{"compound": "β-Si3N4(0001) with 6.0 NH2 and 6.0 NH per nm²", "system": "C atom (in C9H24HfN3; bonded to 2 H, N and C; one of 3 alike) of the adsorbed product of the step N-H* + Hf(NEtMe)4 → N-Hf(NEtMe)3* + HNEtMe, coverage 0.67 per nm²", "method": "PBEsol ΔSCF on r2SCAN+rVV10 geometries", "remark": "its lab check passed, but had no case like this; the product may have lower forms", "core-level C 1s binding energy (from the vacuum level of the adsorbate-free surface, calibrated to one measured line) [eV]": 289.46}
{"compound": "(101) surface of α-cristobalite SiO2 with a single-silanol density of 4.9 nm⁻²", "system": "surface O atom (bonded to Si, and to Hf of the adsorbate; 0.3 Å below the adsorbate-free surface's top heavy atom) beside the adsorbed product of the step O-HfCl3* + H2 → O-HfHCl2* + HCl (earlier: HfCl4 binds at O-H and loses Cl as HCl), surface concentration Γ = 0.61 nm⁻²", "method": "HSE06 ΔSCF on r2SCAN+rVV10 geometries", "remark": "its lab check passed, but had no case like this; the product may have lower forms", "core-level O 1s binding energy (from the vacuum level of the adsorbate-free surface, calibrated to one measured line) [eV]": 537.22, "core-level O 1s binding-energy shift (relative to the substrate's own line) [eV]": -0.73}
{"compound": "Mo (molybdenum)", "space_group": "Im-3m", "system": "freestanding 2.28-nm-thick (111)-oriented thin film, number of atomic layers N = 25", "method": "PBEsol on rescaled r2SCAN geometries", "remark": "this method missed its lab check on elements' work functions", "work function [eV]": 4.09}
{"compound": "NH2/H-terminated AlN(10-10) (one NH2 on each surface Al, one H on each surface N)", "system": "band of the symmetric N-H stretch of weakly hydrogen-bonded NH2 bonded to Al (4 modes per cell) at the reacting site after the step N-H* + MoO2Cl2 → N-MoO2Cl* + HCl, 0.9 nm² supercell", "method": "r2SCAN+rVV10", "remark": "the product may have lower forms; rough for a hydrogen-bonded group", "anharmonic wavenumber (Morse estimate) [cm-1]": 3275}